Simulation summary

| crystal | space group | system | functional | remark | result |
|---|---|---|---|---|---|
| SiO2(101) (α-cristobalite, 4.9 single silanols/nm²) | - | band of the antisymmetric N-C stretch of CH3 bonded to N (mixed with the rock of CH3 bonded to N; 3 modes per cell) at the reacting site before the step O-Mo(NMe2)3* → O-MoH(NMe2)2* + MeN=CH2 (earlier: Mo(NMe2)4 binds at O-H and loses NMe2 as HNMe2), cell area 1.6 nm² | r²SCAN+rVV10 | such values missed their lab check in r2SCAN+rVV10 | ω_harm (intensity-weighted mean) 1166 cm-1 |
| O vacancy with added S near the interface of orthorhombic Hf0.5Zr0.5O2(100) on amorphous SiO2 | - | depth into orthorhombic Hf0.5Zr0.5O2 from interface 1: 0.7 Å | HSE06 | one site in one model; the defect moves or rebonds away from this site; includes a wider rearrangement of the stack; this method missed its lab check | ε(+6/+2) − E_VBM (orthorhombic Hf0.5Zr0.5O2) 2.02 eV |
| BN | F-43m | interstitial H at the perfect screw dislocation, Burgers vector 1/2⟨110⟩, line along ⟨110⟩, lowest core structure found, one defect per 10.2 Å of line | r2SCAN | - | shortest interatomic distance from H in the bulk crystal (charge state +1) 1.00 angstrom; net charge on the hydrogen atom from Löwdin population analysis, for the bulk defect with total charge +1 0.30 e |
| Si(111) with a full monolayer of F, one bound to each top Si atom | - | N atom (bonded to 2 C, and to Si of the surface) of intact adsorbed pyridine, surface concentration Γ = 0.87 nm⁻² | r²SCAN ΔSCF on r²SCAN+rVV10 geometries | an idealized termination | binding energy E_b of the nitrogen 1s level with respect to the vacuum level of the surface without adsorbates (calibrated to one measured line) 407.00 eV |